Computed values

Within ωB97M-V//r2SCAN+rVV10, the reaction C6H12BO3* + H* → C6H13BO3 at a full inhibitor layer of pinacolborane (bound by HBpin + H* → BC6H12O2* + H2; 2.7 per nm²) on a-Al₂O₃ with a surface OH coverage of 7.2 per nm² (A = 1.11 nm² per cell) (remark: r2SCAN+rVV10 missed its lab check on layers' densities and losses; one patch of a glass that a learned potential made; the slab has a lower form) is found to have an activation barrier of 0.76 eV, a reaction energy (to the adsorbed products) of 0.53 eV, a reaction energy (to the separated products) of 1.61 eV and a desorption energy of the gaseous product of 1.08 eV. The reaction Mo(CO)2(NO)* + H2 → MoH(CO)2(NO)* + H* (with that H on an atom that held the fragment) on β-Si3N4(0001) with 6.0 OH and 6.0 NH per nm², carrying the product of O-H* + Mo(MeCp)(CO)2(NO) → O-Mo(CO)2(NO)* + MeCpH (A = 1.50 nm² per cell) was studied in rev-vdW-DF2//r2SCAN+rVV10 (remark: not checked against measurements; the precursor's own reaction is doubtful; the slab has a lower form), where its activation barrier (from the adsorbed state) equals 1.15 eV, its transition-state energy (relative to the separated reactants) equals 0.97 eV and its reaction energy (from the separated reactants to the adsorbed products) equals 0.68 eV. Within optB88-vdW//r2SCAN+rVV10, the reaction CCTBA → Co2(CO)6* + C6H10* (CCTBA = dicobalt hexacarbonyl tert-butylacetylene) at a full inhibitor layer of butanethiol (bound by BuSH → C4H9S* + ½ H2; 5.6 per nm²), less one molecule per cell, on clean (100) surface of TiN (A = 1.78 nm² per cell) (remark: not checked against measurements; a surface atom is drawn up, over an unknown barrier; from a constrained structure, not a true saddle; its electronic state is in doubt; the inhibitors move aside, over an unknown barrier; the reference layer relaxed to a lower form) is found to have an activation barrier (from the adsorbed state) of 6.70 eV. Within optB88-vdW//r2SCAN+rVV10, the reaction C3H9OSi* + H* → C3H10OSi at a full inhibitor layer of (dimethylamino)trimethylsilane (bound by SiMe3(NMe2) + H* → SiC3H9* + C2H7N; 2.5 per nm²) on Ru(0001) surface covered by disordered RuO₂ with 3.8 OH/nm² (Ru native-oxide model) (A = 1.57 nm² per cell) (remark: r2SCAN+rVV10 missed its lab check on layers' densities and losses; its electronic state is in doubt; one patch of a glass that a learned potential made) is found to have an activation barrier of 0.64 eV, a reaction energy (to the adsorbed products) of 0.23 eV, a reaction energy (to the separated products) of 1.88 eV and a desorption energy of the gaseous product of 1.65 eV. The reaction Ru(dmbd)(CO)2* + H2 → RuH(CO)2(dmbd·H)* on OH-terminated amorphous HfO₂ (6.7 groups/nm²) bearing Ru(dmbd)(CO)₂* formed from Ru(dmbd)(CO)₃ by CO elimination (A = 1.19 nm² per cell) was studied in ωB97M-V//r2SCAN+rVV10 (remark: not checked against measurements; one patch of a glass that a learned potential made; the precursor's own reaction is doubtful), where its activation barrier (from the adsorbed state) equals 1.92 eV, its transition-state energy (relative to the separated reactants) equals 1.79 eV and its reaction energy (from the separated reactants to the adsorbed products) equals -0.62 eV. Within optB88-vdW//r2SCAN+rVV10, the reaction MoF5* + H2 → MoHF4* + HF on amorphous WO3 with 4.1 OH per nm² (a model of tungsten's native oxide), carrying the product of MoF6 → MoF5* + F* (A = 1.46 nm² per cell) (remark: not checked against measurements; a higher saddle may lie on the way; an unconfirmed saddle; one patch of a glass that a learned potential made; the precursor's own reaction is doubtful) is found to have an activation barrier (from the adsorbed state) of 1.73 eV and a transition-state energy (relative to the separated reactants) of 1.60 eV. The reaction Ru(EtCp)2 → Ru(EtCp)* + EtCp* (Ru(EtCp)2 = bis(ethylcyclopentadienyl)ruthenium) on hydroxylated hexagonal La₂O₃(0001) (10.0 OH/nm²) (A = 1.20 nm² per cell) was studied in HSE06-D3(BJ)//r2SCAN+rVV10 (remark: r2SCAN+rVV10 missed its lab check on barriers; crowded by its periodic images; the saddle covers only part of the step; the slab has a lower form; the surface has many forms, and lower ones may exist), where its activation barrier (from the adsorbed state) equals 3.00 eV and its transition-state energy (relative to the separated reactants) equals 1.75 eV. Within r2SCAN+rVV10, the reaction Ru(EtCp)2 → Ru(EtCp)* + EtCp* (Ru(EtCp)2 = bis(ethylcyclopentadienyl)ruthenium) at a full inhibitor layer of bis(dimethylamino)dimethylsilane (bound by SiMe2(NMe2)2 → SiC6H17N2* + ½ H2; 0.7 per nm²) on clean (0001) facet of Co (A = 1.47 nm² per cell) (remark: not checked against measurements; from a constrained structure, not a true saddle; the inhibitors move aside, over an unknown barrier) is found to have an activation barrier (from the adsorbed state) of 0.51 eV. Within RPBE//r2SCAN+rVV10, the reaction MoO2(acac)2 → MoO(acac)2* + O* (MoO2(acac)2 = bis(acetylacetonato)dioxomolybdenum) on clean (0001) facet of Ru (A = 1.57 nm² per cell) (remark: r2SCAN+rVV10 missed its lab check on barriers; a bond of the adsorbed molecule is much longer than in the gas; an unconfirmed saddle) is found to have an activation barrier (from the adsorbed state) of 0.21 eV. The reaction RuCp2 → C10H9Ru* + H* (by C-H scission, on the surface's metal atoms; RuCp2 = bis(cyclopentadienyl)ruthenium) on W(110)-(2×1)-O (0.5 ML, threefold hollow sites) (A = 1.13 nm² per cell) was studied in optB88-vdW//r2SCAN+rVV10 (remark: r2SCAN+rVV10 missed its lab check on barriers), where its activation barrier (from the adsorbed state) equals 0.75 eV and its transition-state energy (relative to the separated reactants) equals -0.01 eV. Within r2SCAN+rVV10, the reaction MoOCl4 → MoCl4* + O* on clean (110) surface of NiAl (A = 0.92 nm² per cell) (remark: this method missed its lab check on barriers; a higher saddle may lie on the way) is found to have an activation barrier (from the adsorbed state) of 0.26 eV and a transition-state energy (relative to the separated reactants) of -2.97 eV. Within r2SCAN+rVV10, the reaction HfCp(NMe2)3 → Hf(C5H5)(NMe2)2* + NMe2* (HfCp(NMe2)3 = (cyclopentadienyl)tris(dimethylamido)hafnium) on clean (111) facet of Pt (A = 1.07 nm² per cell) (remark: this method missed its lab check on barriers; crowded by its periodic images; its electronic state is in doubt; other bonds change too; the saddle covers only part of the step; the saddle may be that of another motion) is found to have an activation barrier (from the adsorbed state) of 0.49 eV and a transition-state energy (relative to the separated reactants) of -2.85 eV. Within r2SCAN+rVV10, the reaction Mo(cht)(CO)3 → C10H7MoO3* + H* (by C-H scission, and then H2O leaves to the gas, taking the surface's OH with it; Mo(cht)(CO)3 = tricarbonyl(cycloheptatriene)molybdenum) on wurtzite-type CoO(0001) surface with a bridging OH coverage of 5.7 nm⁻² (model of the native oxide of Co) (A = 1.40 nm² per cell) (remark: this method missed its lab check on barriers; a lower path may exist; includes a rearrangement of the surface; the adsorbed molecule has a nearly broken bond) is found to have an activation barrier (from the adsorbed state) of 1.54 eV. Within r2SCAN+rVV10, the reaction Ru(PhEt)(Et-chd) → Ru(PhEt)* + Et-chd (Ru(PhEt)(Et-chd) = (1-ethyl-1,4-cyclohexadiene)(ethylbenzene)ruthenium) on amorphous SiO₂ functionalized with 4.1 Si-CH₃ groups per square nanometer (A = 1.45 nm² per cell) (remark: this method missed its lab check on barriers; a lower path may exist; from a constrained structure, not a true saddle; may include the release of crowding strain; one patch of a glass that a learned potential made; the slab may have a lower form) is found to have an activation barrier (from the adsorbed state) of 2.97 eV and a transition-state energy (relative to the separated reactants) of 2.24 eV. The reaction Ge-H* + PH2(tBu) → Ge-PH(tBu)* + H2 (PH2(tBu) = (tert-butyl)phosphine) on Ge(100)-(2×1), with one H on each dimer atom (1.28 nm² cell) was studied in r2SCAN+rVV10 (remark: this method missed its lab check on barriers), where its activation barrier (from the adsorbed state) equals 1.90 eV and its transition-state energy (relative to the separated reactants) equals 1.55 eV. The reaction Hf(OiPr)4 → HfC12H28O4(H)* (in which the surface's Si-H bond parts, with what it took from the surface in brackets; Hf(OiPr)4 = tetraisopropoxohafnium) on Si(100)-(2×1) with two H per dimer, one on each dimer atom (A = 2.36 nm² per cell) was studied in rev-vdW-DF2//r2SCAN+rVV10 (remark: r2SCAN+rVV10 missed its lab check on barriers), where its activation barrier (from the adsorbed state) equals 0.90 eV and its transition-state energy (relative to the separated reactants) equals 0.17 eV. The reaction Ru(PhEt)(Et-chd·H)* + H2 → Ru(Et-chd·H)(H2)* + PhEt (with further changes of bonds, with the co-reactant's H-H bond parted) on hydroxylated monoclinic ZrO2(-111), with 4.5 bridging OH per nm², carrying the product of O-H* + Ru(PhEt)(Et-chd) → O-Ru(PhEt)(Et-chd·H)* (A = 1.33 nm² per cell) was studied in ωB97M-V//r2SCAN+rVV10 (remark: not checked against measurements; a lower path may exist; an unconfirmed saddle; other bonds change too; the saddle may be that of another motion), where its activation barrier (from the adsorbed state) equals 1.33 eV and its transition-state energy (relative to the separated reactants) equals 1.06 eV. The reaction Ge-H* + MoO2Cl2 → Ge-Cl* + MoHO2Cl on H-covered Si₀.₅Ge₀.₅(100)-(2×1) in which both atoms of every dimer carry one H each (A = 1.22 nm² per cell) was studied in rev-vdW-DF2//r2SCAN+rVV10 (remark: r2SCAN+rVV10 missed its lab check on barriers; one random arrangement of the alloy), where its activation barrier (from the adsorbed state) equals 0.78 eV and its transition-state energy (relative to the separated reactants) equals 0.40 eV. The reaction MoH(C5H5)2* + H2 → MoH2(C5H5)2* + H* (with that H on an atom that held the fragment, and then MoC10H12 leaves to the gas) on amorphous TiO₂ with adsorbed O-MoH(C₅H₅)₂* (OH density 4.1 per nm²) from the reaction of molybdenocene dihydride with O-H* that releases H₂ (A = 1.46 nm² per cell) was studied in r2SCAN+rVV10 (remark: not checked against measurements; an approximate top, which may be no true saddle; one patch of a glass that a learned potential made), where its activation barrier (from the adsorbed state) equals 0.65 eV and its transition-state energy (relative to the separated reactants) equals 0.56 eV. The reaction C2H5S* → C2H4 + SH* at a full inhibitor layer of ethanethiol (bound by EtSH → C2H5S* + ½ H2; 6.1 per nm²) on clean (111) facet of Cu (A = 1.48 nm² per cell) was studied in r2SCAN+rVV10 (remark: this method missed its lab check on layers' densities and losses; a lower path may exist), where its activation barrier equals 1.74 eV. The reaction C4H9S* → C4H8 + SH* at a full inhibitor layer of butanethiol (bound by BuSH → C4H9S* + ½ H2; 7.0 per nm²) on clean (111) facet of Rh (A = 0.99 nm² per cell) was studied in RPBE//r2SCAN+rVV10 (remark: r2SCAN+rVV10 missed its lab check on layers' densities and losses; a higher saddle may lie on the way; a lower path may exist; its electronic state is in doubt; r2SCAN+rVV10's magnetism here may be an artefact), where its activation barrier equals 2.33 eV. The reaction RuO4 → RuO2* + O* + O* on bare TiC(100) (1.21 nm² cell) was studied in RPBE//r2SCAN+rVV10 (remark: r2SCAN+rVV10 missed its lab check on barriers; a structure isn't fully relaxed; its electronic state is in doubt; the path was followed in a higher electronic state), where its activation barrier (from the adsorbed state) equals 1.06 eV, its transition-state energy (relative to the separated reactants) equals -1.02 eV and its largest barrier from a minimum on the path itself equals 1.41 eV. Within HSE06-D3(BJ)//r2SCAN+rVV10, the reaction O-H* + Ru(PhEt)(Et-chd) → O-Ru(Et-chd)(PhEt·H)* (Ru(PhEt)(Et-chd) = (1-ethyl-1,4-cyclohexadiene)(ethylbenzene)ruthenium) on amorphous Si₂N₂O (1.7 NH₂/nm², 3.4 OH/nm², 3.4 NH/nm²) (A = 1.18 nm² per cell) (remark: r2SCAN+rVV10 missed its lab check on barriers; a higher saddle may lie on the way; a lower path may exist; an unconfirmed saddle; crowded by its periodic images; its edge-sharing tetrahedra may be unusually reactive; one patch of a glass that a learned potential made; the slab has a lower form) is found to have an activation barrier (from the adsorbed state) of 1.78 eV and a transition-state energy (relative to the separated reactants) of 0.70 eV. The reaction C5H13O2Si* + H2O → C5H14O2Si + OH* at a full inhibitor layer of trimethoxy(propyl)silane (bound by Si(nPr)(OMe)3 → SiC5H13O2* + CH3O*; 1.3 per nm²) on bare C54-phase TiSi₂(001) (A = 1.57 nm² per cell) was studied in r2SCAN+rVV10 (remark: this method missed its lab check on layers' densities and losses; the slab has a lower form), where its activation barrier (from the adsorbed state) equals 0.75 eV, its transition-state energy (relative to the separated reactants) equals -0.17 eV, its reaction energy (from the separated reactants to the adsorbed products) equals -0.92 eV, its reaction energy (from the separated reactants to the separated products) equals 0.60 eV and its desorption energy of the gaseous product equals 1.52 eV. Within optB88-vdW//r2SCAN+rVV10, the reaction MoO2Br* + H2 → MoHO2* + HBr on Cu₂O(100) with 5.6 bridging OH per nm² (a model of copper's native oxide), carrying the product of O-H* + MoO₂Br₂ → O-MoO₂Br* + HBr (A = 1.43 nm² per cell) (remark: not checked against measurements) is found to have an activation barrier (from the adsorbed state) of 1.50 eV, a transition-state energy (relative to the separated reactants) of 1.39 eV, a reaction energy (from the separated reactants to the adsorbed products) of 1.11 eV, a reaction energy (from the separated reactants to the separated products) of 1.47 eV and a desorption energy of the gaseous product of 0.35 eV.